DFT results

Crystal; Case; Theory; Average distance from tellurium to the bound phosphoryl oxygen [Å]; Average Te–OH bond length [Å]; Count of donated hydrogen bonds to outer-sphere water; Number of hydrogen bonds donated to the solute by outer-shell water molecules
aqueous [Te(PO4)(OH)5]²⁻; "octahedral, singlet, ligand bound by 1 phosphoryl O; ligand, in any protonation state: phosphate"; B3LYP-D4/C-PCM with 12 explicit outer waters; 1.987; 1.967; 2; 10